transition-state theory on optB88-vdW//r2SCAN+rVV10 gives the reaction RuO4 → RuO3* + O* at a full inhibitor layer of acetic acid (bound by AcOH → C2H3O2* + ½ H2; 5.6 per nm²), less one molecule per cell, on bare TiN(100) (1.78 nm² cell, gas at 10 Pa) (remark: not checked against measurements; an unconfirmed saddle; its electronic state is in doubt; with estimated vibrations) an Arrhenius E$_a$ of the reaction from the adsorbed state at 250 °C of 0.69 eV, a log10 k$_{fwd}$ (k$_{fwd}$ in s⁻¹, adsorbed reactant) at 250 °C of 6.5, a lg(k$_{rev}$/s⁻¹), T = 250 °C of 11.7 and a log10(r$_{fwd}$ / s⁻¹) per site at 250 °C, reverse reaction neglected of 4.3.
transition-state theory on HSE06-D3(BJ)//r2SCAN+rVV10 gives the reaction O-H* + MoCl5 → O-MoCl4* + HCl at a full inhibitor layer of (dimethylamino)dimethyl(3,3,3-trifluoropropyl)silane (bound by SiMe2(C2H4CF3)(NMe2) + H* → SiC5H10F3* + C2H7N; 2.1 per nm²), less one molecule per cell, on amorphous SiO$_2$ film surface with an areal OH density of 4.1/nm² (1.45 nm² cell, gas at 10 Pa) (remark: not checked against measurements; one patch of a glass that a learned potential made; the slab has a lower form; with estimated vibrations) an Arrhenius E$_a$ of the reaction from the adsorbed state at 400 °C of 0.87 eV, a log10 k$_{fwd}$ (k$_{fwd}$ in s⁻¹, adsorbed reactant) at 400 °C of 6.7, a lg(k$_{rev}$/s⁻¹), T = 400 °C of 8.0 and a log10 of the reaction probability at 400 °C of -3.9.
transition-state theory on optB88-vdW//r2SCAN+rVV10 gives the reaction Hf(NMe2)4 → Hf(NMe2)3* + NMe2* (Hf(NMe2)4 = tetrakis(dimethylamido)hafnium) at a full inhibitor layer of butanethiol (bound by BuSH → C4H9S* + H*; 0.8 per nm²) on clean a-HfO$_2$ surface (1.19 nm² cell, gas at 10 Pa) (remark: not checked against measurements; an unconfirmed saddle; one patch of a glass that a learned potential made; with estimated vibrations) an Arrhenius E$_a$ of the reaction from the adsorbed state at 250 °C of 1.17 eV, a log10 k$_{fwd}$ (k$_{fwd}$ in s⁻¹, adsorbed reactant) at 250 °C of 1.9, a lg(k$_{rev}$/s⁻¹), T = 250 °C of 9.1 and a log10(r$_{fwd}$ / s⁻¹) per site at 250 °C, reverse reaction neglected of 1.9.
transition-state theory on HSE06-D3(BJ)//r2SCAN+rVV10 predicts that the reaction C5H7O2* + H2O → Hacac + OH* at a full inhibitor layer of acetylacetone (enol) (bound by Hacac + OH* → C5H7O2* + H2O; 3.6 per nm²) on amorphous Al$_2$O$_3$ film surface with an areal OH density of 7.2/nm² (1.11 nm² cell, gas at 10 Pa) (remark: r2SCAN+rVV10 missed its lab check on layers' densities and losses; one patch of a glass that a learned potential made; the slab has a lower form; the top comes before the co-reactant splits) has an Arrhenius E$_a$ of the reaction from the adsorbed state at 250 °C of 1.35 eV, a log10 k$_{fwd}$ (k$_{fwd}$ in s⁻¹, adsorbed reactant) at 250 °C of 0.4, a lg(k$_{rev}$/s⁻¹), T = 250 °C of 12.9 and a log10 of the reaction probability at 250 °C of -9.1.
transition-state theory on r2SCAN+rVV10 predicts that the reaction [C6H5N]H* + Hf(NMe2)4 → [C6H5N]Hf(NMe2)3* + HNMe2 (Hf(NMe2)4 = tetrakis(dimethylamido)hafnium) at a full inhibitor layer of aniline (bound by aniline → C6H6N* + H*; 3.6 per nm²), less one molecule per cell, on CoSi$_2$(111) terminating in a Si-Co-Si sandwich layer, without adsorbates (1.10 nm² cell, gas at 10 Pa) (remark: not checked against measurements; an unconfirmed saddle; the true top may be higher; with estimated vibrations) has an Arrhenius E$_a$ of the reaction from the adsorbed state at 250 °C of 0.52 eV, a lg(A/s⁻¹) for the forward reaction of the adsorbed reactant, T = 250 °C of 7.4, a log10 k$_{fwd}$ (k$_{fwd}$ in s⁻¹, adsorbed reactant) at 250 °C of 2.4 and a log10 of the reaction probability at 250 °C of -8.6.
transition-state theory on r2SCAN+rVV10 gives the reaction MoOCl4 → MoOCl3* + Cl* at a full inhibitor layer of butanethiol (bound by BuSH → C4H9S* + ½ H2; 6.1 per nm²), less one molecule per cell, on bare tungsten(110) (1.48 nm² cell, gas at 10 Pa) (remark: not checked against measurements; from a constrained structure, not a true saddle; other bonds change too; the inhibitors move aside, over an unknown barrier; the reference layer relaxed to a lower form; with estimated vibrations) an Arrhenius E$_a$ of the reaction from the adsorbed state at 400 °C of 0.28 eV, a lg(A/s⁻¹) for the forward reaction of the adsorbed reactant, T = 400 °C of 13.2, a log10 k$_{fwd}$ (k$_{fwd}$ in s⁻¹, adsorbed reactant) at 400 °C of 11.1, a lg(k$_{rev}$/s⁻¹), T = 400 °C of 8.8 and a log10(r$_{fwd}$ / s⁻¹) per site at 400 °C, reverse reaction neglected of 4.1.
transition-state theory on optB88-vdW//r2SCAN+rVV10 gives the reaction Ru(EtCp)(dmpd) → C14H19Ru* + H* (by C-H scission; Ru(EtCp)(dmpd) = (2,4-dimethylpentadienyl)(ethylcyclopentadienyl)ruthenium) at a full inhibitor layer of ethanol (bound by EtOH → C2H5O* + ½ H2; 5.7 per nm²), less one molecule per cell, on bare ruthenium(0001) (1.57 nm² cell, gas at 10 Pa) (remark: not checked against measurements; the inhibitors move aside, over an unknown barrier; with estimated vibrations) an Arrhenius E$_a$ of the reaction from the adsorbed state at 250 °C of 1.31 eV, a log10 k$_{fwd}$ (k$_{fwd}$ in s⁻¹, adsorbed reactant) at 250 °C of 1.3, a lg(k$_{rev}$/s⁻¹), T = 250 °C of 4.7 and a log10 of the reaction probability at 250 °C of -11.1.
transition-state theory on r2SCAN+rVV10 gives the reaction Ru(tmm)(CO)3 → Ru(tmm)(CO)2* + CO (Ru(tmm)(CO)3 = tricarbonyl(trimethylenemethane)ruthenium) on β-Si$_3$N$_4$(0001) surface terminated with 6.0 Si-H and 6.0 NH groups per nm² (1.50 nm² cell, gas at 10 Pa) (remark: this method missed its lab check on sticking probabilities; from a constrained structure, not a true saddle; with estimated vibrations) an Arrhenius E$_a$ of the reaction from the adsorbed state at 250 °C of 1.66 eV, a lg(A/s⁻¹) for the forward reaction of the adsorbed reactant, T = 250 °C of 11.3, a log10 k$_{fwd}$ (k$_{fwd}$ in s⁻¹, adsorbed reactant) at 250 °C of -4.6 and a log10 of the reaction probability at 250 °C of -17.5.
transition-state theory on r2SCAN+rVV10 predicts that the reaction RuO4 → RuO3* + O* at a full inhibitor layer of butyl(dimethylamino)dimethylsilane (bound by SiMe2(nBu)(NMe2) → SiC8H20N* + ½ H2; 1.3 per nm²) on bare copper(111) (1.48 nm² cell, gas at 10 Pa) (remark: not checked against measurements; with estimated vibrations) has an Arrhenius E$_a$ of the reaction from the adsorbed state at 250 °C of 1.11 eV, a lg(A/s⁻¹) for the forward reaction of the adsorbed reactant, T = 250 °C of 13.2, a log10 k$_{fwd}$ (k$_{fwd}$ in s⁻¹, adsorbed reactant) at 250 °C of 2.5, a lg(k$_{rev}$/s⁻¹), T = 250 °C of 11.0 and a log10(r$_{fwd}$ / s⁻¹) per site at 250 °C, reverse reaction neglected of 2.5.
transition-state theory on rev-vdW-DF2//r2SCAN+rVV10 predicts that the reaction Al(iBu)3 → Al(iBu)2* + iBu* (Al(iBu)3 = triisobutylaluminium) at a full inhibitor layer of aniline (bound by aniline → C6H6N* + ½ H2; 2.6 per nm²), less one molecule per cell, on bare molybdenum(110) (1.54 nm² cell, gas at 10 Pa) (remark: not checked against measurements; with estimated vibrations) has an Arrhenius E$_a$ of the reaction from the adsorbed state at 250 °C of 0.29 eV, a log10 k$_{fwd}$ (k$_{fwd}$ in s⁻¹, adsorbed reactant) at 250 °C of 9.1, a lg(k$_{rev}$/s⁻¹), T = 250 °C of 8.0 and a log10(r$_{fwd}$ / s⁻¹) per site at 250 °C, reverse reaction neglected of 4.2.
transition-state theory on rev-vdW-DF2//r2SCAN+rVV10 gives the reaction Ru(acac)2* + H2 → RuH(acac)* + Hacac on amorphous MoO3 with 4.1 OH per nm² (a model of molybdenum's native oxide), carrying the product of O-H* + Ru(acac)3 → O-Ru(acac)2* + Hacac (1.46 nm² cell, gas at 10 Pa) (remark: not checked against measurements; one patch of a glass that a learned potential made; the precursor's own reaction is doubtful) an Arrhenius E$_a$ of the reaction from the adsorbed state at 250 °C of 1.50 eV, a log10 k$_{fwd}$ (k$_{fwd}$ in s⁻¹, adsorbed reactant) at 250 °C of -4.5, a lg(k$_{rev}$/s⁻¹), T = 250 °C of 2.1, a −k$_B$ d ln k$_{des}$/d(1/T) of the gaseous product at 250 °C of 1.70 eV, a log10(k$_{des}$/s⁻¹) of the gaseous product at 250 °C of 2.3 and a log10 of the reaction probability at 250 °C of -17.2.
transition-state theory on rev-vdW-DF2//r2SCAN+rVV10 predicts that the reaction O-H* + MoO2Cl2 → O-MoO2Cl* + HCl on GaN(0001) with every outermost Ga atom capped, 75% by OH and 25% by H$_2$O (1.05 nm² cell, gas at 10 Pa) (remark: this method missed its lab check on sticking probabilities; a lower path may exist; includes a rearrangement of the surface; other bonds change too; the polar slab has an unscreened field; the slab has a lower form) has an Arrhenius E$_a$ of the reaction from the adsorbed state at 250 °C of 0.90 eV and a log10 k$_{fwd}$ (k$_{fwd}$ in s⁻¹, adsorbed reactant) at 250 °C of 4.0.
transition-state theory on HSE06-D3(BJ)//r2SCAN+rVV10 gives the reaction Ru(EtCp)* + H2 → RuH(EtCp)* + H* (with that H on an atom that held the fragment) on amorphous WO3 with 4.1 OH per nm² (a model of tungsten's native oxide), carrying the product of O-H* + Ru(EtCp)(NC4H4) → O-Ru(EtCp)* + pyrrole (1.46 nm² cell, gas at 10 Pa) (remark: not checked against measurements; includes a rearrangement of the surface; one patch of a glass that a learned potential made; the reference surface relaxed to a lower form) an Arrhenius E$_a$ of the reaction from the adsorbed state at 250 °C of 1.49 eV, a log10 k$_{fwd}$ (k$_{fwd}$ in s⁻¹, adsorbed reactant) at 250 °C of -1.3 and a log10(r$_{fwd}$ / s⁻¹) per site at 250 °C, reverse reaction neglected of -6.4.
transition-state theory on HSE06-D3(BJ)//r2SCAN+rVV10 predicts that the reaction C6H11O* + H2 → C6H12O + H* at a full inhibitor layer of 3-hexyne (bound by hexyne + H* → C6H11*; 2.8 per nm²) on native cobalt oxide, modelled as wurtzite CoO(0001) with 5.7 bridging OH/nm² (1.40 nm² cell, gas at 10 Pa) (remark: r2SCAN+rVV10 missed its lab check on layers' densities and losses) has an Arrhenius E$_a$ of the reaction from the adsorbed state at 250 °C of 0.94 eV, a log10 k$_{fwd}$ (k$_{fwd}$ in s⁻¹, adsorbed reactant) at 250 °C of -0.6, a lg(k$_{rev}$/s⁻¹), T = 250 °C of 12.9, a −k$_B$ d ln k$_{des}$/d(1/T) of the gaseous product at 250 °C of 0.91 eV, a log10(k$_{des}$/s⁻¹) of the gaseous product at 250 °C of 10.8 and a log10 of the reaction probability at 250 °C of -14.1.
transition-state theory on HSE06-D3(BJ)//r2SCAN+rVV10 gives the reaction Si-H* + MoCl5 → Si-Cl* + MoHCl4 on (0001)-oriented 4H-SiC whose topmost Si atoms each carry one chemisorbed H (0.98 nm² cell, gas at 10 Pa) (remark: r2SCAN+rVV10 missed its lab check on sticking probabilities; on the hexagonally stacked one of this polytype's two terraces) an Arrhenius E$_a$ of the reaction from the adsorbed state at 250 °C of 1.22 eV, a log10 k$_{fwd}$ (k$_{fwd}$ in s⁻¹, adsorbed reactant) at 250 °C of 0.0, a lg(k$_{rev}$/s⁻¹), T = 250 °C of -5.2 and a log10 of the reaction probability at 250 °C of -12.1.
transition-state theory on rev-vdW-DF2//r2SCAN+rVV10 gives the reaction Hf(NMe2)4 → C8H23HfN4* + H* (by C-H scission; Hf(NMe2)4 = tetrakis(dimethylamido)hafnium) at a full inhibitor layer of butanal (bound by butanal → C4H7O* + ½ H2; 6.1 per nm²), less one molecule per cell, on bare cobalt(0001) (1.47 nm² cell, gas at 10 Pa) (remark: not checked against measurements; an unconfirmed saddle; the inhibitors move aside, over an unknown barrier; the reference layer relaxed to a lower form; with estimated vibrations) an Arrhenius E$_a$ of the reaction from the adsorbed state at 250 °C of 1.85 eV, a log10 k$_{fwd}$ (k$_{fwd}$ in s⁻¹, adsorbed reactant) at 250 °C of -7.9 and a log10 of the reaction probability at 250 °C of -22.7.
transition-state theory on optB88-vdW//r2SCAN+rVV10 gives the reaction EtOH → OEt* + H* (by O-H scission, on the surface's metal atoms; EtOH = ethanol) on bare TaN(100) (cubic, distorted) (1.54 nm² cell, gas at 10 Pa) (remark: r2SCAN+rVV10 missed its lab check on sticking probabilities; a structure isn't fully relaxed; its electronic state is in doubt; the ideal slab's distortion is peculiar to this cell) an Arrhenius E$_a$ of the reaction from the adsorbed state at 250 °C of 0.56 eV, a log10 k$_{fwd}$ (k$_{fwd}$ in s⁻¹, adsorbed reactant) at 250 °C of 7.5, a lg(k$_{rev}$/s⁻¹), T = 250 °C of -5.2 and a log10 of the reaction probability at 250 °C of 0.0.
transition-state theory on r2SCAN+rVV10 gives the reaction MoOF3* + H2 → MoHOF2* + HF on disordered RuO2 layer on Ru(0001), with 3.8 OH per nm² (a model of ruthenium's native oxide), carrying the product of O-H* + MoOF4 → O-MoOF3* + HF (1.57 nm² cell, gas at 10 Pa) (remark: not checked against measurements; one patch of a glass that a learned potential made) an Arrhenius E$_a$ of the reaction from the adsorbed state at 250 °C of 1.51 eV, a lg(A/s⁻¹) for the forward reaction of the adsorbed reactant, T = 250 °C of 10.0, a log10 k$_{fwd}$ (k$_{fwd}$ in s⁻¹, adsorbed reactant) at 250 °C of -4.5, a lg(k$_{rev}$/s⁻¹), T = 250 °C of 7.3, a −k$_B$ d ln k$_{des}$/d(1/T) of the gaseous product at 250 °C of 0.29 eV and a log10 of the pre-exponential factor for product desorption in s⁻¹ at 250 °C of 15.6.
transition-state theory on rev-vdW-DF2//r2SCAN+rVV10 predicts that the reaction Mo(CO)3(cht·H)* + H2 → Mo(CO)2(cht·H)(H2)* + CO on amorphous TiO₂ with 4.1 OH·nm⁻² following the surface reaction O-H* + Mo(cht)(CO)₃ → O-Mo(CO)₃(cht·H)* (1.46 nm² cell, gas at 10 Pa) (remark: not checked against measurements; a lower path may exist; one patch of a glass that a learned potential made; the ligand could probably leave far faster unaided) has an Arrhenius E$_a$ of the reaction from the adsorbed state at 250 °C of 0.95 eV, a log10 k$_{fwd}$ (k$_{fwd}$ in s⁻¹, adsorbed reactant) at 250 °C of 8.1 and a log10 of the reaction probability at 250 °C of -10.0.
transition-state theory on optB88-vdW//r2SCAN+rVV10 predicts that the reaction Mo(PhEt)(PhEt·H)* + H2 → MoH(PhEt)* + PhEt·H2 on amorphous Ta2O5 with 4.7 OH per nm², carrying the product of O-H* + Mo(PhEt)2 → O-Mo(PhEt)(PhEt·H)* (1.27 nm² cell, gas at 10 Pa) (remark: not checked against measurements; a lower path may exist; a structure isn't fully relaxed; includes a rearrangement of the surface; one patch of a glass that a learned potential made; the precursor's own reaction is doubtful; the reference surface isn't in its lowest form; the saddle may be that of another motion; the slab has a lower form; the surface rearranged as it relaxed) has an Arrhenius E$_a$ of the reaction from the adsorbed state at 250 °C of 0.99 eV and a log10 k$_{fwd}$ (k$_{fwd}$ in s⁻¹, adsorbed reactant) at 250 °C of 3.7.
transition-state theory on optB88-vdW//r2SCAN+rVV10 gives the reaction Ru(dmbd)(CO)3 → Ru(dmbd)(CO)2* + CO (Ru(dmbd)(CO)3 = tricarbonyl(2,3-dimethylbutadiene)ruthenium) on Si(100)-(2×1) surface with one NH$_2$ and one H per dimer and all NH$_2$ groups aligned on one side of the row (1.18 nm² cell, gas at 10 Pa) (remark: r2SCAN+rVV10 missed its lab check on sticking probabilities) an Arrhenius E$_a$ of the reaction from the adsorbed state at 250 °C of 1.53 eV, a log10 k$_{fwd}$ (k$_{fwd}$ in s⁻¹, adsorbed reactant) at 250 °C of -1.6, a lg(k$_{rev}$/s⁻¹), T = 250 °C of 8.4 and a log10 of the reaction probability at 250 °C of -13.1.
transition-state theory on optB88-vdW//r2SCAN+rVV10 predicts that the reaction Ge-H* + MoO2Cl2 → Ge-Cl* + MoHO2Cl on H-terminated Si$_{0.5}$Ge$_{0.5}$(100)-(2×1) (one H per dimer atom) (1.22 nm² cell, gas at 10 Pa) (remark: r2SCAN+rVV10 missed its lab check on sticking probabilities; one random arrangement of the alloy) has an Arrhenius E$_a$ of the reaction from the adsorbed state at 250 °C of 0.78 eV, a log10 k$_{fwd}$ (k$_{fwd}$ in s⁻¹, adsorbed reactant) at 250 °C of 4.8, a lg(k$_{rev}$/s⁻¹), T = 250 °C of 10.4 and a log10 of the reaction probability at 250 °C of -7.7.